Simulation summary

| Crystal | Space group | Method | Remark | Result |
|---|---|---|---|---|
| Ba2Ga2O5 | C2/m | r²SCAN | doubtful | directionally averaged hole effective mass (harmonic mean) 1.409 m0 |
| Ba4Se3Te | I4/mmm, No. 139 | GLLB-SC | - | directionally averaged hole effective mass (harmonic mean) 0.536 m0 |
| Al2B3P4As | R3m, No. 160 | r²SCAN+D4 | - | directionally averaged hole effective mass (harmonic mean) 0.396 m0 |
| SnPb4S5 | I4/m, No. 87 | r²SCAN | - | directionally averaged hole effective mass (harmonic mean) 0.124 m0 |
| La2SeSO2 | Cmc21 | PBEsol | doubtful | directionally averaged hole effective mass (harmonic mean) 0.728 m0 |
| K4Ag3AuZr2S8 | C2 | r²SCAN | doubtful | directionally averaged hole effective mass (harmonic mean) 0.794 m0 |
| Zn3Sb2O6 | P21/c, No. 14 | LDA | - | directionally averaged hole effective mass (harmonic mean) 3.148 m0 |
| CuAuCs2Se2 | C2/m, No. 12 | r²SCAN | doubtful | directionally averaged hole effective mass (harmonic mean) 0.462 m0 |
| BSe | P-3m1 | LDA+SOC | - | directionally averaged hole effective mass (harmonic mean) 0.597 m0 |
| In4Al4P6SbAs | Cm | r²SCAN | - | directionally averaged hole effective mass (harmonic mean) 0.246 m0; mixing energy relative to In2Al2P3Sb and In2Al2P3As in the R3m structure 2.585 meV atom⁻¹ |
| CoFCl | P21/m, No. 11 | r²SCAN | doubtful | directionally averaged hole effective mass (harmonic mean) 7.427 m0 |
| Al2MgSeS3 | Cm, No. 8 | PBEsol | doubtful | directionally averaged hole effective mass (harmonic mean) 1.190 m0 |
| Na4KCs3Se2Te2 | I4mm, No. 107 | rev-vdW-DF2 | - | directionally averaged hole effective mass (harmonic mean) 0.997 m0 |
| Al4InN4As | I-4, No. 82 | mBEEF | - | directionally averaged hole effective mass (harmonic mean) 1.945 m0 |
| RbCsAs3 | Fmmm, No. 69 | r²SCAN | - | directionally averaged hole effective mass (harmonic mean) 0.582 m0 |
| AgNa2AsS4 | I-4, No. 82 | PBEsol | doubtful: two programs disagree under PBEsol | directionally averaged hole effective mass (harmonic mean) 2.503 m0 |
| AgBS2 | P21 | PBEsol | doubtful | directionally averaged hole effective mass (harmonic mean) 1.409 m0 |
| Ca2Ti3PbO10 | P-1 | r²SCAN | - | directionally averaged hole effective mass (harmonic mean) 4.170 m0; mixing energy relative to CaTi2O5 and CaPb2O5 in the P-1 structure 9.203 meV atom⁻¹ |
| B2NP | Pmc21, No. 26 | PBEsol | - | directionally averaged hole effective mass (harmonic mean) 0.267 m0; G_H 217.0 GPa; VRH-averaged elastic modulus E 497.9 GPa; isotropic Poisson ratio (VRH) 0.147; Vickers hardness predicted by an empirical model 32.77 GPa |
| Sn2Ge3Se2Te3 | R3m, No. 160 | r²SCAN | - | directionally averaged hole effective mass (harmonic mean) 0.344 m0 |
| MgC2 (magnesium acetylide) | C2/m, No. 12 | r²SCAN | - | directionally averaged hole effective mass (harmonic mean) 1.456 m0 |
| BiZnSrH | P3m1, No. 156 | r²SCAN | - | directionally averaged hole effective mass (harmonic mean) 0.098 m0 |
| AlGa2In2N5 | C2, No. 5 | PBEsol | - | directionally averaged hole effective mass (harmonic mean) 0.307 m0; G_H 82.73 GPa; VRH-averaged elastic modulus E 213.1 GPa; isotropic Poisson ratio (VRH) 0.288; Vickers hardness predicted by an empirical model 12.49 GPa |
| AlGa4Sb5 | I-4, No. 82 | WC | - | directionally averaged hole effective mass (harmonic mean) 0.054 m0 |